Calculated properties

Zr6Al2P (No. 157), Al(P) (q = 0), 54 atoms/cell by LDA => density of states N(E) averaged over approximately E_F ± 0.4 eV 1.080 states/eV per atom
Rb2NbBr2I4 (No. 12) by PBEsol => density of states N(E) averaged over approximately E_F ± 0.4 eV 0.731 states/eV per atom
Hf4Zr4Mo3WIr4 (No. 215) by r2SCAN+SOC => density of states N(E) averaged over approximately E_F ± 0.4 eV 0.747 states/eV per atom, HfZrMoIr–HfZrWIr mixing energy (F-43m endmembers as reference) 0.441 meV per atom
Au5Ga2Ge2 (No. 12), Cd(Ga), site fraction 1/6 by HSE06 => density of states N(E) averaged over approximately E_F ± 0.4 eV 0.295 states/eV per atom
NbMo4 (No. 87), Zr(Nb), site fraction 1/5 by HISS => density of states N(E) averaged over approximately E_F ± 0.4 eV 0.406 states/eV per atom
Ta4VN5 (No. 187), B(i) (q = 0), 40 atoms/cell by r2SCAN+D3(BJ) => density of states N(E) averaged over approximately E_F ± 0.4 eV 0.179 states/eV per atom
LaIr2Ga2 (I4/mmm) by PBEsol => density of states N(E) averaged over approximately E_F ± 0.4 eV 0.471 states/eV per atom
MgLaCuGa2 (I-4m2), Cd substituting for Mg, 1 in 5 by r2SCAN => density of states N(E) averaged over approximately E_F ± 0.4 eV 0.445 states/eV per atom
MnPd14Ag (No. 123), V(Pd) (q = 0) (site 2 of 5), 32 atoms/cell by r2SCAN => density of states N(E) averaged over approximately E_F ± 0.4 eV 1.062 states/eV per atom, spin polarization near the Fermi level -21.39 %, cell spin magnetic moment 17.18 μ_B, largest local magnetic moment (spin contribution) 4.330 μ_B
face-centered cubic iridium, V(Ir) (q = 0), 27 atoms/cell by TPSS => density of states N(E) averaged over approximately E_F ± 0.4 eV 1.018 states/eV per atom
Cr4VTe8 (P-3m1), As substituting for Te (4-fold site), 1 in 16 by PBEsol => density of states N(E) averaged over approximately E_F ± 0.4 eV 0.569 states/eV per atom, spin polarization near the Fermi level 55.39 %, cell spin magnetic moment 24.12 μ_B, largest local magnetic moment (spin contribution) 2.926 μ_B
PtPdSi (No. 6), Ge(Si) (site 3 of 3), site fraction 1/12 by r2SCAN+D3(BJ) => density of states N(E) averaged over approximately E_F ± 0.4 eV 0.207 states/eV per atom
SnGe3 (No. 122), Ga(Sn), site fraction 1/8 by vdW-DF-C09 => density of states N(E) averaged over approximately E_F ± 0.4 eV 0.133 states/eV per atom
Ti3Pt (Pm-3n), Si substituting for Pt, 1 in 8 by PBEsol => density of states N(E) averaged over approximately E_F ± 0.4 eV 1.171 states/eV per atom
HfPdZn4 (No. 191), Li(Zn), site fraction 1/24 by r2SCAN+D3(BJ)+SOC => density of states N(E) averaged over approximately E_F ± 0.4 eV 0.317 states/eV per atom
Sc3AlN2 (No. 194), As(N), site fraction 1/16 by r2SCAN+rVV10 => density of states N(E) averaged over approximately E_F ± 0.4 eV 0.327 states/eV per atom